DFT results

Within r2SCAN+rVV10, the (001) La₄B₄Br₅ surface in C2/m, monoclinic (half a layer of Br termination above Br and La) is found to have an outward displacement of the outermost Br atoms relative to the slab centre of 0.07 Å.
Within HSE06, Nb on Zr's site in SrZr(PO4)2 in P-1 is found to have a transition level ε(+/0) measured from the VBM of 3.17 eV, a transition level ε(+/0) measured down from the CBM of 2.92 eV, a transition level ε(0/-) measured from the VBM of 4.61 eV and a transition level ε(0/-) measured down from the CBM of 1.49 eV.